First-principles data

GGA-PBEsol predicts that Ta solute substituting for Cu at the edge dislocation with Burgers vector 1/2⟨110⟩ in cubic copper (Fm-3m) (slip vector 1/2⟨110⟩ on (111), line sense along ⟨112⟩, one defect per 8.7 Å of dislocation length) has a Ta nearest-neighbour distance at the dislocation core of 2.53 Å, a Löwdin Q(Ta), core site of -0.55 e, a lowest-energy site to core center distance of 4.3 Å and a ΔV/V (Voronoi) of its most favorable site in the clean core of 5.9 %.

r²SCAN gives Ta on an interstitial site at the Frank sessile partial dislocation of interstitial type in cubic silicon (Fd-3m) (Burgers vector 1/3⟨111⟩, line along ⟨110⟩, fault plane (111), core structure: 5/7 ring, with every atom fourfold, one defect per 15.4 Å of line) a dNN(Ta) at the dislocation core, q = 0 of 2.49 Å, a net atomic charge of Ta at the dislocation core from Löwdin population analysis, charge state 0 of 0.36 e, a Hirshfeld magnetic moment of Ta at the dislocation core in charge state 0 of 0.50 Bohr magnetons, a distance r from the core center, most stable site, charge state 0 of 1.9 Å and a percentage excess in Voronoi volume, in the pristine core, at its preferred site in charge state 0 of 1.2 %.

GGA-PBEsol gives Ta solute substituting for Ir at the 60° dislocation with Burgers vector 1/2⟨110⟩ in cubic iridium (Fm-3m) (slip vector 1/2⟨110⟩ on (111), line sense along ⟨110⟩, one defect per 8.1 Å of dislocation length) a Ta nearest-neighbour distance at the dislocation core of 2.63 Å, a Löwdin Q(Ta), core site of 0.16 e, a lowest-energy site to core center distance of 4.2 Å and a ΔV/V (Voronoi) of its most favorable site in the clean core of 8.2 %.

GGA-PBEsol predicts that Ta solute substituting for Nb at the edge dislocation with Burgers vector 1/2⟨111⟩ in cubic niobium (Im-3m) (slip vector 1/2⟨111⟩ on (110), line sense along ⟨112⟩, one defect per 8.0 Å of dislocation length) has a Ta nearest-neighbour distance at the dislocation core of 2.76 Å, a Löwdin Q(Ta), core site of 0.09 e, a lowest-energy site to core center distance of 4.3 Å and a ΔV/V (Voronoi) of its most favorable site in the clean core of 2.0 %.

GGA-PBEsol predicts that Ta replacing Ru at the 1/3⟨11-20⟩(0001) edge dislocation in hexagonal ruthenium (P63/mmc) (Burgers vector b = 1/3⟨11-20⟩, dislocation line ∥ ⟨1-100⟩, glide plane (0001), defect spacing along the line 9.3 Å) has a Ta nearest-neighbour distance at the dislocation core of 2.51 Å, a Löwdin Q(Ta), core site of 0.21 e, a lowest-energy site to core center distance of 1.8 Å and a ΔV/V (Voronoi) of its most favorable site in the clean core of 8.9 %.